Computed values

Within r2SCAN+rVV10, the (010) surface of ScInTe3 (Cmc21, #36) (Te-terminated, with Te and In beneath, from the bulk band edges) is found to have an electron affinity χ of 4.61 eV.
The (101) surface of C14H28CoN2O12 (P-1, #2) (terminated by H (out of 3 H), with H (out of C2H), O (out of C2O), H3O2 (out of H5NO2) and HO beneath, from the bulk band edges) was studied in HSE06, where its electron affinity χ equals 3.55 eV.
Within r2SCAN, the (001) surface of CaGe(PO4)2 (C2/m, #12) (terminated by a half-occupied layer of Ca, with O beneath, from the bulk band edges) is found to have an electron affinity χ of 0.16 eV.
The (100) surface of Sr2SiO3Cl2 (I4/m, #87) (terminated by a half-occupied layer of Sr4O4Cl2, with Si beneath, from the bulk band edges) was studied in r2SCAN, where its electron affinity χ equals 0.10 eV.
Within r2SCAN, the (10-10) surface of Mg2CdO3 (P-3m1, #164) (terminated by O (out of MgO), with Mg (out of MgO) and CdO beneath, from the bulk band edges) is found to have an electron affinity χ of 5.30 eV.
Within HSE06, the (110) surface of ZnMnAl4Se8 (P-4) (ending in MnAlSe2 (out of ZnMnAl2Se4) over Al2Se4, from the bulk band edges) is found to have an electron affinity χ of 3.82 eV.
Within HSE06, the (101) surface of Mn2CrSbO6 (P21/c) (ending in O over O, O and Mn2CrSb, from the bulk band edges) is found to have an electron affinity χ of 3.16 eV.
The (010) surface of Ba3Ti2O7 (Fmm2, #42) (BaO-terminated, with TiO2 beneath, from the bulk band edges) was studied in r2SCAN, where its electron affinity χ equals 0.58 eV.